{"formula": "HfO2", "sg": "Pca21", "case": "In dopant on a Hf site (InHf), overall spin moment 0 μB when the defect charge is -1, 1 μB when it is -2", "xc": "DD-r2SCAN", "remark": "one charge is never the lowest (negative U); from an extrapolated curve; such barriers missed their lab check, and real ones can be far lower", "classical electron-capture energy barrier from the crossing of the configuration-coordinate curves, initial charge -1 [eV]": 0.13, "Marcus barrier for conduction-band electron capture by the -1 charge state [eV]": 0.16}
{"formula": "amorphous gallium zinc oxide with an atomic Ga:Zn ratio of 2:1", "case": "Ga atom (neighbours O at 1.82, 1.85, 1.86 and 1.86 Å; nearest metal Ga at 2.94 Å; 3.04 Å from the defect) at interstitial H (charge +1; as a hydroxyl; nearest metals Zn at 2.4 Å, Zn at 2.5 Å, Ga at 2.6 Å, Zn at 2.7 Å and Ga at 3.0 Å)", "xc": "r2SCAN", "remark": "such values missed their lab check; a learned potential made the glass; includes a lasting rearrangement of the glass; the sign means little, as η is near 1", "⁷¹Ga quadrupolar coupling constant C_Q [MHz]": -12.3, "electric field gradient asymmetry parameter": 0.97}
{"formula": "dissociation of adsorbed AlF2I into AlFI* and F* on Al-terminated ZrAl3(110) (D0₂₃ structure)", "xc": "optB88-vdW//rev-vdW-DF2", "remark": "this method puts whole depositions too far uphill", "reaction energy with each species adsorbed separately [eV]": 0.28}
{"formula": "Pt in place of one Al atom 5.7 Å below the Al-terminated NiAl(100) surface", "xc": "rev-vdW-DF2", "remark": "this method missed its lab check on pure metals; the clean slab may be magnetic", "E_f(Pt_Al) with respect to solid Pt and Al [eV]": 0.67}
{"formula": "tetragonal SnO2 (P42/mnm) doped with 5.7×10²⁰ cm⁻³ As (2.08% of the Sn sites)", "case": "neutral dopants in a periodic supercell, undoped r2SCAN lattice parameters, without SOC", "xc": "TASK on r2SCAN geometries", "remark": "the same calculation in HSE06 missed its lab check", "m_opt,∥c (undoped host, RBA, matched electron concentration) [m_0]": 0.317, "optical effective mass normal to c of the undoped host at the same electron density in the rigid-band approximation [m_0]": 0.383}
{"formula": "the reaction CH2NH2* → CH2* + NH2* on Al/Cu-terminated θ-CuAl2(101)", "xc": "rev-vdW-DF2", "carbon-nitrogen distance in the activated complex (bond being broken) [Å]": 2.32, "imaginary frequency of the transition state (magnitude, rigid slab) [cm^-1]": 258, "net charge on the adsorbate at the saddle point (Bader partitioning) [e]": -1.04, "ZPVE correction to the forward barrier height [eV]": -0.17}
{"formula": "adsorbate-free α-quartz SiO2(0001) closed by ≡Si-O-Si≡ bridges", "case": "band of the symmetric Si-C stretch of CH3 bonded to Si (mixed with the motion of the slab's own bonds; one mode per cell) at the reacting site after the step SiMe3(NMe2) → SiMe3* + NMe2*, cell area 1.4 nm²", "xc": "r2SCAN+rVV10", "remark": "the product may have lower forms", "bond length averaged over the stretching bonds [Å]": 1.859, "bond-parallel Cartesian force constant k_∥ between the two bonded atoms [eV/Å²]": 15.3}
{"formula": "InGaZnO4 in a low-density amorphous state at 5.53 g/cm³", "case": "In atom (neighbours O at 2.08, 2.13, 2.14, 2.41 and 2.58 Å; nearest metal Ga at 3.10 Å; 1.93 Å from the defect) with the most spin in its sphere at an O vacancy with one H 3.2 Å away (charge 0; as H on metal; the missing O was bonded to 3 In and 1 Ga; the metals nearest to the vacant site are In at 1.9 Å, Zn at 2.1 Å, In at 2.3 Å, Ga at 3.0 Å and Ga at 3.5 Å)", "xc": "HSE06 on r2SCAN geometries", "remark": "not checked against measurements; a learned potential made the glass; this method's Ga and In couplings were 30 to 70% too small in two measured radicals; the isotropic part lacks core polarization; this form is never the stable one in HSE06", "A_iso(¹¹⁵In) [MHz]": 4199, "¹¹⁵In hyperfine coupling tensor principal component (smallest in magnitude) [MHz]": 4123, "intermediate-magnitude principal value of the ¹¹⁵In hyperfine tensor [MHz]": 4130, "¹¹⁵In hyperfine interaction along the principal axis of strongest coupling [MHz]": 4343}